Computed values

We ran HSE06 on manganese selenate [Pnma, orthorhombic] (remark: not the ground state) and found that its computed maximum gap around the Fermi energy is 3.171 eV, its computed electronic gap between occupied and empty levels is 3.171 eV and its maximum local spin moment is 4.402 Bohr magnetons. Experimentally, MnSeO4 (Pnma) has an ordered moment of 4.95 μB (β, ZnSO4 type, for Mn, 5 K, neutron diffraction).
When a RuAl6Si2(10-10) slab [P-62m, hexagonal] (11.7-Å-thick slab) is calculated with HSE06, the near-Fermi-level density of states (DOS, window half-width ≈ 0.2 eV) is 0.157 states/eV per atom.